First-principles data

- Ga2BN2P (1 0 0) in Imm2, film thickness 9.6 Å: r²SCAN electron affinity 3.59 eV
- Sr2Sb2O2S3 in C2/m, Sb(i)[0], 27-atom supercell: AM05 (remark: doubtful: the moment doesn't fit the electron count, so bands are partly filled on this k-mesh) net spin moment of the cell 0.783 μB, largest spin moment on one atom 0.101 μB
- Au2Ag8In in C2/m, (001) surface, 18.7 Å film: GGA-PBEsol work function 4.43 eV
- Hf2Pt9In in P4/mmm: GGA-PBEsol density of states within about 0.4 eV of the Fermi level 0.394 states/eV per atom
- TiPtS3Te in Cm: rVV10 density of states within about 0.4 eV of the Fermi level 0.198 states/eV per atom, shear modulus (Hill average) 22.96 GPa, Young's modulus (Hill average) 58.07 GPa, Poisson's ratio (Hill average) 0.265
- La3CrAl3Ge2 in P-62m, (10-10) surface, 6.2 Å film: HSE magnetic moment 0.49 μB per atom
- full-Heusler Co2MnGa, Zn(Co), 1-in-16 replacement: GGA-PBEsol density of states within about 0.4 eV of the Fermi level 0.662 states/eV per atom, spin polarisation near the Fermi level 45.50 %, net spin moment of the cell 33.3 μB, largest spin moment on one atom 2.697 μB
- YZnSn2, (100)-cut slab, ~9 Å thick, outermost Sn replaced by In: r²SCAN density of states within about 0.2 eV of the Fermi level 0.480 states/eV per atom
- Mg2Hf2SbAs in Cmcm: r²SCAN transverse speed of sound in a polycrystal 2.389 km/s, elastic Debye temperature 284.3 K
- Ba2CuWO6 in I4/mmm, F(i)[0], 30-atom supercell: r²SCAN largest shift of a host atom 1.531 Å
- Hf3S5Te in P31m: DFT-LDA (remark: doubtful: it includes the strain energy of another functional's geometry) formation energy -1.53 eV per atom
- Mg4CdHgSe6 in P1: HSE12 electron effective mass 0.19 electron masses